Computed values

[HSE06 on r²SCAN geometries] InGaZnO4 in the amorphous phase, O atom (bonded to 1 In, 1 Ga and 2 Zn; 3.62 Å from the defect) at an O vacancy holding one H (charge -1; as H on metal; the missing O was bonded to 1 In, 1 Ga and 2 Zn; nearest metals Ga at 1.7 Å, Zn at 2.0 Å, Zn at 2.4 Å, In at 3.1 Å and Ga at 3.2 Å) (remark: such values missed their lab check; a learned potential made the glass; it may ionize in a larger cell; metals trap two of the electrons, and in HSE06 such forms are almost never as stable as charge +1): ¹⁷O quadrupole coupling constant (C_Q) = 2.84 MHz